DFT results

* wurtzite zinc(II) oxide (space group P63mc), biaxially strained by -1% in the (0001) plane: MACE-MPA-0 (machine-learned potential) energy difference ΔE with respect to the unstrained lattice 1.691 meV/atom, ⟨σ∥⟩ (tension positive) -2.203 GPa
* Ag (space group Fm-3m), +4.5% shear strain between [001] and [110]: MACE-MPA-0 (machine-learned potential) energy difference ΔE with respect to the unstrained lattice 4.668 meV/atom, shearing stress (τ) 1.845 GPa